With rev-vdW-DF2, we obtain for InGaSTe (R3m) a directionally averaged hole effective mass (harmonic mean) of 0.231 m_e.
With PBEsol, we obtain for Y$_{5}$Ga$_{3}$N$_{8}$ (C222) (using the Sc$_{5}$Ga$_{3}$N$_{8}$ cell parameters) (remark: doubtful) a directionally averaged hole effective mass (harmonic mean) of 0.385 m_e.
With AM05+U, we obtain for LiZnBN$_{2}$ (I$\bar{4}$m2) a directionally averaged hole effective mass (harmonic mean) of 0.899 m_e, a G$_{VRH}$ of 29.99 GPa, a VRH-averaged elastic modulus E of 81.62 GPa, a c$_{11}$ of 134.8 GPa and a c$_{12}$ of 53.59 GPa.
Calculations on RbTaP$_{2}$O$_{8}$ (C2/m) (+1.5% uniaxial deformation along [001], cell otherwise fixed) with HSE06 (remark: doubtful) yield a directionally averaged hole effective mass (harmonic mean) of 3.644 m_e.
With r2SCAN-L, we obtain for Mg$_{2}$As$_{2}$O$_{7}$ (P$\bar{1}$) a directionally averaged hole effective mass (harmonic mean) of 4.315 m_e and a median photon energy of the optical transitions of 10.06 eV.
With r2SCAN+D3(BJ), we obtain for AsSeBr (P3m1) a directionally averaged hole effective mass (harmonic mean) of 0.715 m_e and a median photon energy of the optical transitions of 3.582 eV.
With PBEsol+D3(BJ), we obtain for Ba$_{5}$Sb$_{2}$OSe (P4/mmm) a directionally averaged hole effective mass (harmonic mean) of 0.187 m_e.
With M06-SX, we obtain for C14H22CuN4 (P-1) (at 0.5 GPa) (remark: doubtful) a directionally averaged hole effective mass (harmonic mean) of 7.057 m_e.
Calculations on Sr$_{6}$AsP$_{2}$At$_{3}$ (C2/m) (+2% uniaxial deformation along [100], cell otherwise fixed) with PBEsol (remark: doubtful) yield a directionally averaged hole effective mass (harmonic mean) of 0.595 m_e.
With r2SCAN+rVV10, we obtain for rhombohedral BiAlO3 (R3c) a directionally averaged hole effective mass (harmonic mean) of 1.730 m_e.
Calculations on C4H7BrINS2 (Cc) (-1.5% uniaxial strain along [100]) with r2SCAN+D3(BJ) yield a directionally averaged hole effective mass (harmonic mean) of 2.162 m_e.
Calculations on TaNiGa (F$\bar{4}$3m) with LDA (remark: doubtful: the gap is so narrow that the bands may be inverted) yield a directionally averaged hole effective mass (harmonic mean) of 0.171 m_e.